DFT results

At the r2SCAN+rVV10 level, a PtSTe/PdS2 heterobilayer shows a dipole-induced potential step at the interface of -0.088 eV.